Compound  Symmetry  Case  Functional  Result
Hg₄SiGe₃  R3m  -  r²SCAN  electronic density of states near the Fermi level (within about 0.2 eV) 0.423 states/eV per atom
Mg₆In₂N  Fm3̄m  -  MS0  electronic density of states near the Fermi level (within about 0.2 eV) 0.439 states/eV per atom
CdAgBi  P6₃mc  -  mBEEF  electronic density of states near the Fermi level (within about 0.2 eV) 0.359 states/eV per atom
Zr₃S₃Se₂Te  P3m1  biaxial ε∥ = -0.8%, (0001) plane  HSE06+D3(BJ)  electronic density of states near the Fermi level (within about 0.2 eV) 0.145 states/eV per atom; ΔE vs. the undeformed cell 1.296 meV per atom; mean biaxial stress (tension positive) -0.979 GPa